Simulation summary

At the r2SCAN level, a Ga atom (bonded to 4 O; 2.79 Å from the defect) at an O vacancy with one H 2.6 Å away (charge -1; as H on metal; the missing O was bonded to 4 Ga; the metals nearest to the vacant site are Ga at 1.5 Å, Ga at 1.8 Å, Ga at 2.3 Å, Ga at 2.3 Å and Ga at 3.3 Å) in amorphous Ga2O3 (remark: such values missed their lab check; a learned potential made the glass; metals trap two of the electrons) shows a quadrupole coupling C_Q of ⁷¹Ga of -24.1 MHz and a field-gradient asymmetry η of 0.28.
According to r2SCAN molecular dynamics, one impact of a neutral 50 eV Ar atom on β-Si3N4(0001) with 6.0 OH and 6.0 NH per nm² (incident along the normal, aimed at a point 0.1 Å from the highest Si atom, on a line that passes 0.96 Å from O 1.2 Å above the top and 1.84 Å from H 1.1 Å above the top, slab at 0 K, depths below the host's highest atom, negative above it) (remark: one trajectory, not a mean) has a depth of the projectile (at 39.1 fs) of -0.94 Å, a depth of the projectile (at 73.5 fs) of -1.93 Å, a depth of the projectile (at 89.3 fs) of -2.54 Å, a depth of the projectile (at 104.4 fs) of -3.15 Å and a depth of the projectile (at 134.1 fs) of -4.36 Å.
According to PBEsol on r2SCAN geometries, one impact of a neutral 25 eV F atom on single-layer MoS2 nanosheet (θ = 0°, trajectory passing 1.44 Å from one outermost S and 1.89 Å from a second outermost S, substrate at 0 K, snapshot at the projectile's peak force) (remark: not checked against measurements; one trajectory, not a mean) has a potential energy (relative to the slab at rest and the projectile far away) of 4.43 eV.
At the r2SCAN ΔSCF on r2SCAN+rVV10 geometries level, a C atom (bonded to 3 H and Al, and to Rh of the surface) of intact adsorbed AlMe2(OiPr) on uncovered (111) face of rhodium (adsorbed at a surface density of 1.01 × 10¹⁴ per cm²) (remark: not checked against measurements; partly dissociated, with a bond stretched by over 18%; at best metastable, as a reacted form is lower) shows a core-level C 1s binding-energy shift (relative to C bonded to 3 H and Al in gaseous AlMe2(OiPr), 1.95 Å from its heavy neighbour, after adding the adsorbate-free surface's work function) of -0.86 eV, an initial-state part of the C 1s shift (relative to C bonded to 3 H and Al in gaseous AlMe2(OiPr), 1.95 Å from its heavy neighbour, after adding the adsorbate-free surface's work function) of 2.22 eV and a final-state (screening) part of the C 1s shift (relative to C bonded to 3 H and Al in gaseous AlMe2(OiPr), 1.95 Å from its heavy neighbour, after adding the adsorbate-free surface's work function) of -3.08 eV.
At the RPBE level, Au diffusion in bulk Ir (remark: the same calculation in r2SCAN missed its lab check) shows an energy of the substitutional Au above the most stable state of Au there of 0.00 eV and an energy of the pair of substitutional Au and a vacancy on Ir sites above the most stable state of Au there of 1.25 eV.
At the r2SCAN level, a free-standing 1.48 nm thick (11-20) film of Pd2Al3 (space group P-3m1) (7-layer slab) (remark: not checked against measurements) shows an excess energy over the bulk crystal (0 K) of 0.203 eV/atom and an excess energy per nominal surface area (0 K) of 1.51 J/m².
At the rev-vdW-DF2 level, the band of the bend of OH bonded to Si (the higher in wavenumber of 2 such; 3 modes per cell) at the reacting site after the step O-H* + HfCl4 → O-HfCl3* + HCl on α-quartz SiO2(0001) slab with geminal silanols at 9.7 per nm² (1.4 nm² surface cell) (remark: such values missed their lab check in r2SCAN+rVV10; the product may have lower forms) shows a harmonic wavenumber (intensity-weighted mean) of 1047 cm-1.
At the r2SCAN level, an O atom (bonded to 1 In and 2 Ga; to 1 In and 3 Ga without the defect; 1.79 Å from the defect) at an O vacancy (charge +2; the missing O was bonded to 3 Ga; nearest metals Ga at 1.8 Å, Ga at 2.1 Å, Ga at 2.8 Å, In at 3.1 Å and Ga at 3.5 Å) in amorphous In-Ga oxide (In:Ga = 1:2) (remark: such values missed their lab check; a learned potential made the glass) shows a quadrupole coupling C_Q of ¹⁷O of 4.45 MHz and a field-gradient asymmetry η of 0.29.
According to r2SCAN+rVV10, a neutral Si atom on Ga's site in bare GaP(001)(2×4) mixed-dimer surface (2.36 nm² supercell) (remark: the reference's carrier lies at the surface, so it depends on that one's depth) has a mean length of the Si atom's bonds to the host (in the top atomic layer) of 2.41 Å, a mean length of the Si atom's bonds to the host (in the second atomic layer (a fourfold site next to one cation)) of 2.39 Å, a mean length of the Si atom's bonds to the host (in the second atomic layer (a fourfold site next to two cations)) of 2.43 Å, a mean length of the Si atom's bonds to the host (in the second atomic layer (a threefold site next to one cation)) of 2.39 Å, a mean length of the Si atom's bonds to the host (in the fourth atomic layer) of 2.25 Å and a mean length of the Si atom's bonds to the host (in the sixth atomic layer) of 2.27 Å.
According to optB88-vdW//rev-vdW-DF2, the elementary step CH3CH2OH* → CH3CH2O* + H* on CH3-covered Ru(0001) with 5.9 preadsorbed CH3 per nm² (supercell area of 1.02 nm²) (remark: the same calculation in rev-vdW-DF2 missed its lab check on clean surfaces' barriers) has an activation barrier from the adsorbed reactant of 0.65 eV and a reverse activation barrier from the separately adsorbed products of 1.40 eV.
According to harmonic transition-state theory on rev-vdW-DF2, MoF6* → MoF5* + F* on H-precovered, Si-terminated Mo3Si(110) (14.8 H/nm²) (supercell area of 1.35 nm²) (remark: this method missed its lab check on clean surfaces' barriers; may be too fast, as any rise to the separated fragments isn't counted) has a log10 of the forward rate constant in s⁻¹ (200 °C) of 8.8, a log10 of the forward rate constant in s⁻¹ (300 °C) of 9.5 and a log10 of the forward rate constant in s⁻¹ (400 °C) of 9.9.
At the HSE06 level, a molybdenum-on-titanium substitution in rutile (TiO2) (charge +1, spin 1/2, about Cs symmetry, nucleus: O with 1 Mo at 1.79 Å and 2 Ti at 2.15 Å, 1.79 Å from the atom with the most spin) (remark: its structure isn't quite that of the measured centre) shows a net p spin on the atom (in its PAW sphere) of -0.031 electrons.
At the LAK on r2SCAN geometries level, a Zn atom (neighbours O at 1.94, 2.00 and 2.09 Å; H at 1.53 Å; nearest metal Ga at 3.02 Å; 1.53 Å from the defect) at an O vacancy holding two H (charge 0; as two H on metals; the missing O was bonded to 1 In, 1 Ga and 1 Zn; nearest metals Ga at 1.8 Å, Zn at 1.9 Å, In at 2.2 Å, Ga at 3.2 Å and Ga at 3.5 Å) in amorphous In-Ga-Zn oxide (In:Ga:Zn = 3:2:1) (remark: such values missed their lab check; a learned potential made the glass) shows a quadrupole coupling C_Q of ⁶⁷Zn of -31.7 MHz and a field-gradient asymmetry η of 0.80.
At the binary-encounter-Bethe (BEB) theory on G0W0 levels//ωB97X-D3(BJ) level, gaseous FCN (name: cyanogen fluoride) (remark: this method missed its lab check) shows a peak total electron-impact ionization cross section of 4.20 Å².
According to r2SCAN, a Ga dangling bond (backed by three As) with added F near the interface of HfO2 on GaAs(110) (0.9 Å into the GaAs from interface 2, the lower (110) face of GaAs against HfO2) (remark: one site in one model; the site was built around H, so may be tight; a lower structure may be missing; the passivant also bonds to other atoms; not checked against measurements) has a binding energy (positive if bound) relative to a free F atom (charge 0 before and after) of 5.57 eV, a binding energy (positive if bound) relative to a free F atom (Fermi level at the VBM of GaAs) of 4.76 eV, a binding energy (positive if bound) relative to a free F atom (Fermi level at mid-gap of GaAs) of 5.19 eV and a binding energy (positive if bound) relative to a free F atom (Fermi level at the CBM of GaAs) of 5.57 eV.
At the rev-vdW-DF2 level, Si/Ti-terminated Ti5Si3(0001) with one Si atom 2.6 Å below the surface replaced by Mg (remark: this method missed its lab check on pure metals; run without spin, though it may be magnetic; reference state: run without spin, though it may be magnetic) shows a segregation energy (from the like site 5.1 Å deep, negative if this site is favored) of -0.16 eV.